Simulation summary

Within PBEsol on HSE06 geometries, the B$_{\mathrm{Al}}$–B$_{\mathrm{Al}}$ pair in AlN (charge +1, spin 1/2, about C1 symmetry, nucleus: Al with 4 N at 1.87 to 1.94 Å, 1.94 Å from the atom with the most spin) is found to have a ²⁷Al nuclear quadrupole coupling constant (NQCC) of 5.06 MHz and a spin density integrated over the atom's Voronoi cell of 0.002 electrons.
The point defect Co$_{\mathrm{i}}$ in alpha-Al$_{2}$O$_{3}$ (charge +2, spin 3/2, about Ci symmetry, nucleus: Al with 6 O at 1.82 to 1.99 Å and 1 Co at 2.25 Å, 2.25 Å from the atom with the most spin, mean of 2 alike) was studied in DD-PBE0 on HSE06 geometries, where its ²⁷Al nuclear quadrupole coupling constant (NQCC) equals -2.09 MHz and its spin density integrated over the atom's Voronoi cell equals -0.009 electrons.